First-principles data

rhombohedral AlSbO₃ (space group R3̄, rhombohedral) by r2SCAN+D4 => Sb s character of the valence band edge 24 %
tetragonal CoLa₃Sb₄Te₂ (space group P4/nmm, tetragonal) by DFT (r2SCAN) (remark: the magnetic order is undecided) => site magnetic moment (max.) 1.32 μ_B, saturation magnetic polarisation Js 0.05 T, absolute value of the spin polarization at EF 19 %, energetic preference for ferromagnetism over the lowest-lying alternative ordering 0.0 meV per magnetic atom
monoclinic MoCrAc₂O₆ (space group P2₁/c, monoclinic) by r2SCAN+U => net magnetic moment μ 0.00 μ_B/atom
tetragonal AcSI (space group P4/nmm, tetragonal) by DFT (r2SCAN) => calculated band gap Eg 3.33 eV